Simulation summary

formula, space group, case, method, remark, result
β-Si3N4, -, "Cd substitutional on Si (Cd_Si), M_tot = 1 μ_B at q = -1, M_tot = 0 μ_B at q = -2", HSE, such values missed their lab check, "lattice relaxation energy in charge state -1, starting from the relaxed structure of charge state -2 0.72 eV; Huang–Rhys factor in charge state -1, starting from the geometry of charge state -2 12; effective phonon energy ħΩ in charge state -1, along the -1/-2 configuration coordinate 49 meV; lattice relaxation energy in charge state -2, starting from the relaxed structure of charge state -1 0.86 eV; Huang–Rhys factor in charge state -2, starting from the geometry of charge state -1 13; effective phonon energy ħΩ in charge state -2, along the -1/-2 configuration coordinate 57 meV"
gaseous InMe(tBu)⁻, -, anion of: (tert-butyl)(methyl)indium, ωB97M-V//ωB97X-D3(BJ), -, ground state multiplicity M 1
Si3Ge (space group P-4m2) in which Bi replaces 6.25% of the Ge atoms (7.5×10²⁰ cm⁻³), -, "chemically ordered alloy, periodic neutral impurities, r2SCAN lattice of the undoped host, spin-orbit coupling neglected", r²SCAN, not checked against measurements; the sampled k-points may miss some valleys, Fermi level relative to the conduction band minimum 0.517 eV
amorphous Al2O3 with a surface OH density of 7.2 nm⁻², -, "F atom (bonded to Al of the surface) of reacted F2 (split into 2 × F (on Al)), surface concentration Γ = 0.90 nm⁻²", HSE06 ΔSCF on r2SCAN+rVV10 geometries, "its lab check passed, but had no case like this; one small patch, and a learned potential made the glass; the surface is metastable, as it has a lower form; other products may be lower", "F 1s core-level binding energy (CLBE, from the surface's pre-adsorption vacuum level, aligned to one measured peak) 690.34 eV"
Σ13 (431)[-111] symmetric tilt grain boundary in bcc W, -, -, PBEsol + Landauer transport, the same calculation in r2SCAN missed its lab check, "RA product 1.32 fΩ m²; ⟨R⟩, average electron reflection probability 54.4 %; area-normalised Landauer conductance, G/A 0.4134 ×10¹⁵ S/m²"
"the first transition state in the aqueous cleavage of the Zn-O bond of Zn(OH)(H2O)2-OIn(OH)2(H2O) (a cluster model of an oxide of In, Ga, Zn or Sn, such as IGZO or ITO) by HF", -, "3 further explicit waters, etchant at 1 mol/L, a path on which the metal first binds the new group; at this point: Zn-F forms", ωB97M-V/SMD//B3LYP-D4, -, bond order (Wiberg) of the Zn–O linkage to the departing fragment 0.17; net atomic charge of the zinc centre from intrinsic atomic orbitals 1.57 e; partial charge on the leaving oxygen from intrinsic atomic orbital analysis -1.03 e; Zn-F WBO (bond being formed) 0.03
gas-phase reaction Al(EtCp) → Al(CH3) + cyclo[C(CH2)CHCHCHCH], -, -, r2SCAN+rVV10//PBE0-D3(BJ), the same calculation in ωB97M-V missed its lab check on main-group barriers; the saddle lies below the separated products, "transition-state enthalpy relative to reactants at 298 K, one step 234.8 kJ/mol"
•Si≡O3 defect near the interface of SiO2 on Si-strained Si0.75Ge0.25(001), -, "3.6 Å into the amorphous SiO2 from interface 2, total charge 0, reaction: Si-H + H2O → Si-OH + H2", r2SCAN+rVV10 + transition-state theory with a kT/h prefactor, one path at one site in one model; not checked against measurements, log10 of the ZPE-corrected forward rate constant in s⁻¹ at 125 °C -4.2; log10 of the ZPE-corrected forward rate constant in s⁻¹ at 400 °C 3.0
CH3CHC(O)CHCHC* + O* -> CH2CHC(O)CHCHC* + OH* on Rh (211), -, -, harmonic transition-state theory on optB88-vdW//rev-vdW-DF2, the same calculation in rev-vdW-DF2 missed its lab check on barriers, "log10 k_fwd (s⁻¹ per site, unit coverages) at 200 °C 0.1; log10 k_fwd (s⁻¹ per site, unit coverages) at 300 °C 2.2; log10 k_fwd (s⁻¹ per site, unit coverages) at 400 °C 3.7; log10(k_rev/s⁻¹) at 300 °C, per site at unit coverages -1.7"
"decomposition of adsorbed SiH2N(C(CH3)(NCH3))(CH3) to adsorbed N,N'-dimethylacetamidinate and adsorbed SiH2 over Ru(0001)", -, "Me-amd: N,N'-dimethylacetamidinate", harmonic transition-state theory on optB88-vdW//rev-vdW-DF2, the same calculation in rev-vdW-DF2 missed its lab check on barriers, "decadic logarithm of the forward rate coefficient in s⁻¹ at 200 °C 10.8; decadic logarithm of the forward rate coefficient in s⁻¹ at 300 °C 11.4; decadic logarithm of the forward rate coefficient in s⁻¹ at 400 °C 11.8; log10(k_rev/s⁻¹) at 300 °C, per site at unit coverages 8.3"
monoclinic HfO2, -, "Ru in an interstitial position (Ru_i), charge +1, spin 1/2, about Ci symmetry, nucleus: Hf with 7 O at 2.07 to 2.26 Å and 1 Ru at 2.52 Å, 2.52 Å from the atom with the most spin, mean of 2 alike", PBEsol on HSE06 geometries, hardly checked against measurements for such a metal; the isotropic part lacks core polarization, A_iso(¹⁷⁷Hf) -1.42 MHz; axial part (A∥ − A_iso)/2 of the ¹⁷⁷Hf hyperfine tensor 0.33 MHz
H-covered Si(001)-2×1, -, "reaction Si3H8(g) + H* → Si2H5* + SiH4(g) (exchange with a surface group; the molecule's Si atom gives one of its own H atoms to the leaving group, and takes the surface's) at a surface Ge atom next to Ge, 2.36 nm² cell", RPBE//r2SCAN+rVV10, not checked against measurements, "precursor-state adsorption energy before reaction (negative = bound) 0.45 eV; reaction energy with both reactants and products at infinite separation -0.05 eV; reaction energy from separated reactants to adsorbed products, before desorption 0.13 eV; product desorption energy -0.18 eV"
c-BN, -, "O in an interstitial position (O_i), charge state +1, 1 unpaired electron, free-carrier scattering neglected, defect concentration 1 × 10²⁰ cm⁻³", HSE06 (partly with r2SCAN force constants) + T-matrix and Boltzmann transport, "the same calculation in r2SCAN missed its lab check on dopants that give free carriers; the defect's scattering is probably a little low; leaves out scattering by the defect's spin or reorientation; from a small supercell, whose images affect the defect strongly", lattice thermal conductivity κ_L at 200 K 959 W m⁻¹ K⁻¹; lattice thermal conductivity κ_L at 400 K 374 W m⁻¹ K⁻¹; lattice thermal conductivity κ_L at 600 K 295 W m⁻¹ K⁻¹
overall reaction TaI5(g) + (13/8) Si2H6(g) = TaSi2(s) + (5/4) SiI4(g) + (39/8) H2(g), -, -, optB88-vdW//rev-vdW-DF2, "this method missed its lab check, putting depositions too far uphill", ΔE_el for the reaction -1.31 eV; reaction Gibbs energy at 200 °C with all gaseous species at partial pressures of 1 bar -3.08 eV; reaction Gibbs energy at 300 °C with all gaseous species at partial pressures of 1 bar -3.41 eV; reaction Gibbs energy at 400 °C with all gaseous species at partial pressures of 1 bar -3.74 eV
bare Cu(111), -, "reaction MoCl5 → MoCl4* + Cl* at a full inhibitor layer of butanethiol (bound by BuSH → C4H9S* + ½ H2; 6.1 per nm²), less one molecule per cell,, 1.48 nm² cell", r2SCAN+rVV10, "includes a rearrangement of the surface; the inhibitors move aside, over an unknown barrier", "q_B(reacting Cu, TS) from Bader charge analysis 0.13 e; q_B(reacting Mo, TS) from Bader charge analysis 1.74 e; q_B(reacting Cl, TS) from Bader charge analysis -0.59 e"
amorphous In-Ga oxide (In:Ga = 1:1), -, "O atom (bonded to 2 In and 1 Ga; 2.35 Å from the defect) at an O vacancy (charge +2; the missing O was bonded to 2 In and 1 Ga; nearest metals In at 2.1 Å, Ga at 2.5 Å, In at 2.6 Å, In at 3.2 Å and In at 3.3 Å)", LAK on r2SCAN geometries, such values missed their lab check; a learned potential made the glass; includes a lasting rearrangement of the glass, ¹⁷O quadrupolar coupling constant C_Q 4.70 MHz
Si, -, "Hf in an interstitial position (Hf_i), most stable geometry for each charge state", HSE, the spin is unsure, "relaxation volume ΔV_rel of the 0 charge state 11.3 Å3; strain derivative of the formation energy in charge state 0 under tensile biaxial strain in the (001) plane -87 meV/%; strain sensitivity of the defect formation energy under [110] uniaxial tensile stress, signed minimum over orientations (q = 0) -42 meV/%; maximum ∂E_form/∂ε over orientations, uniaxial tension along [110] with lateral relaxation, charge state 0 -39 meV/%"
non-crystalline In-Zn oxide of metal composition In:Zn = 1:2, -, "O atom (bonded to 2 In and 2 Zn; 3.56 Å from the defect) at an O vacancy (charge +2; the missing O was bonded to 2 In and 2 Zn; nearest metals In at 2.2 Å, Zn at 2.3 Å, Zn at 2.4 Å, In at 2.6 Å and Zn at 3.4 Å)", r²SCAN, such values missed their lab check; a learned potential made the glass; includes a lasting rearrangement of the glass, ¹⁷O quadrupolar coupling constant C_Q 1.89 MHz; electric-field-gradient (EFG) asymmetry η 0.34
Nb–H bond scission of NbH* to Nb* + H* over the Si termination of NbSi2(10-12), -, -, harmonic transition-state theory on rev-vdW-DF2, this method missed its lab check on barriers; the surface itself rearranges, "decadic logarithm of the forward rate coefficient in s⁻¹ at 200 °C 8.5; decadic logarithm of the forward rate coefficient in s⁻¹ at 300 °C 9.3; decadic logarithm of the forward rate coefficient in s⁻¹ at 400 °C 9.9; log10(k_rev/s⁻¹) at 300 °C, per site at unit coverages 8.9"
bixbyite In2O3, -, "S substitutional on O (S_O), charge +1, spin 1/2, about C1 symmetry, nucleus: In with 6 O at 2.11 to 2.33 Å, 4.58 Å from the atom with the most spin", HSE, this charge is never the stable one; the isotropic part lacks core polarization, isotropic part of the ¹¹⁵In hyperfine interaction -102 MHz; ¹¹⁵In dipolar hyperfine coupling T (A∥ = A_iso + 2T) 5.72 MHz
(010) 180° DW in polar Pca21-phase ZrO2, -, "tetragonal distortion pattern preserved, polar layers aligned, strain perpendicular to the polar axis of -1.5% along a and 0% along b", r2SCAN+rVV10, not checked against measurements, "DW energy 287 mJ/m²; E_m of the whole wall for one step, with O retained in its cation tetrahedron 34.1 mJ/m²; lattice depinning field of a rigid domain wall at 0 K for the path keeping oxygen in its cation tetrahedron 2.4 MV/cm; change in polarization across the wall, with oxygen staying in its cation tetrahedron 112.0 μC/cm²; dilatation normal to the domain wall 6 pm"
the gas-phase ion-pair formation e⁻ + MoCl5(OH) → MoCl4(OH)⁺ + Cl⁻ + e⁻, -, -, r2SCAN-D4//ωB97X-D3(BJ), not checked against measurements, thermochemical threshold at 0 K 6.81 eV
"fcc Ir(110) with 15.1 nm⁻² of O, randomly deposited and then annealed", -, "sample-averaged (N = 2), 125 Å² surface area per cell", LAK + Boltzmann transport, the same calculation in r2SCAN missed its lab check, "surface diffuseness 1 − p (0 = fully specular) 0.931; resistivity size-effect coefficient per surface, Δρ × t, thick-film limit, average over current directions 6.60 μΩ cm nm; surface-scattering contribution to the resistivity–thickness product per surface, thick-film limit, current along [1-10] 5.19 μΩ cm nm; surface-scattering contribution to the resistivity–thickness product per surface, thick-film limit, current along [001] 8.01 μΩ cm nm"
β-Ga2O3, C2/m, "vacancy on O's site, threefold (two octahedral Ga neighbors) O site, charge +2", HSE, a lower structure may have been missed; this charge state may not be the stable one, distance of the 2 nearest-neighbour Ga atoms from the vacant lattice site 2.21 Å; distance from the vacancy to the 3rd nearest Ga atom 2.74 Å